{"formula": "CoIn4", "sg": "P4/mmm", "case": "start: r²SCAN", "xc": "G0W0@r²SCAN", "lifetime of electrons at 2 eV by G0W0 [fs]": 6.3, "inelastic mean free path of electrons at 2 eV by G0W0 [nm]": 5.1, "lifetime of holes at 2 eV by G0W0 [fs]": 2.6, "inelastic mean free path of holes at 2 eV by G0W0 [nm]": 0.7, "inelastic mean free path of electrons at 5 eV by G0W0 [nm]": 2.7}
{"formula": "orthorhombic Fe2AlB2", "sg": "Cmmm, No. 65", "xc": "r2SCAN meta-GGA", "formation energy [eV per atom]": -0.3}
{"formula": "rhombohedral PbSnTe2", "sg": "R-3m, No. 166", "xc": "r²SCAN's bands fitted to HSE06's (with spin-orbit coupling)", "band gap of the bands used, in HSE06 with spin-orbit coupling [eV]": 0.06}
{"formula": "trigonal BaCrReO6", "sg": "P312, No. 149", "xc": "HSE06, on the structure from r²SCAN, of the electrons alone, at long wavelengths", "birefringence": 0.340, "refractive index": 2.061}
{"formula": "triclinic Zr8SnSi7", "sg": "P-1, No. 2", "xc": "r2SCAN meta-GGA", "net magnetic moment [μB per atom]": 0.0}
{"formula": "chalcopyrite magnesium silicon arsenide", "xc": "Boltzmann equation in r²SCAN", "share of the lattice thermal conductivity that is tunnelling between modes at 300 K by the Boltzmann equation in r2SCAN [%]": 0.61, "ratio of the best direction's lattice thermal conductivity to the worst's at 300 K by the Boltzmann equation in r2SCAN": 1.02, "lattice thermal conductivity in its worst direction at 300 K by the Boltzmann equation in r2SCAN [W/(m K)]": 20.99, "mean width of the phonons, as a share of their frequency, at 300 K by the Boltzmann equation in r2SCAN [%]": 0.53, "mean lattice thermal conductivity at 300 K by the Boltzmann equation in r2SCAN [W/(m K)]": 21.14, "mean lattice thermal conductivity in r2SCAN at 300 K in grains of 50 nm [W/(m K)]": 6.2}
{"formula": "monoclinic As16S17", "sg": "P2, No. 3", "xc": "r²SCAN+rVV10", "density [g/cm³]": 3.37, "energy above competing phases [meV/atom]": 26, "cohesive energy [eV/atom]": 3.21}
{"formula": "CuCrSbO6", "sg": "P42nm", "case": "temperature: 300", "xc": "Boltzmann equation in PET-OMat, on a structure that the potential relaxed and DFT didn't", "mean width of the phonons, as a share of their frequency, at 300 K by the Boltzmann equation in a learned potential [%]": 1.51, "share of the lattice thermal conductivity that is tunnelling between modes at 300 K by the Boltzmann equation in a learned potential [%]": 3.37, "share of the heat-carrying phonons' scattering that is by four-phonon collisions at 300 K by the Boltzmann equation in a learned potential [%]": 4.1, "free path beyond which half of the heat is carried at 300 K by the Boltzmann equation in a learned potential [nm]": 37.0}